First-principles data

With r2SCAN+rVV10, we obtain for YSc2In2N5 (Cm) (+2% biaxial strain in the (001) plane) a hole conductivity effective mass (directional harmonic mean) of 0.751 m₀.
Calculations on Sc2InYN4 (P2/m) with rev-vdW-DF2 yield a hole conductivity effective mass (directional harmonic mean) of 0.402 m₀.
Calculations on SnGe7Se8 (Cm) (+2.4% biaxial strain in the (001) plane, other dimensions held) with GLLB-SC yield a hole conductivity effective mass (directional harmonic mean) of 1.461 m₀.
With GLLB-SC, we obtain for CdZn5S3Se3 (P3m1) (+2.25% shear strain between [1-100] and [11-20]) a hole conductivity effective mass (directional harmonic mean) of 0.427 m₀.
With PBE, we obtain for cubic perovskite caesium cadmium fluoride (Pm-3m) (+2.4% axial strain in the [001] direction) (remark: doubtful) a hole conductivity effective mass (directional harmonic mean) of 1.104 m₀.
Calculations on ScGe2SbTe5 (P3m1) (+3% biaxial strain in the (0001) plane, other dimensions held) with rev-vdW-DF2 yield a hole conductivity effective mass (directional harmonic mean) of 0.215 m₀, an elastic strain energy of 15.32 meV/atom and an average in-plane normal stress (+ tensile, − compressive) of 2.654 GPa.
With r2SCAN, we obtain for GeSSe (Pc) (remark: doubtful) a hole conductivity effective mass (directional harmonic mean) of 0.443 m₀.
With PBE, we obtain for AlInO3 (P63/mmc) a hole conductivity effective mass (directional harmonic mean) of 1.479 m₀.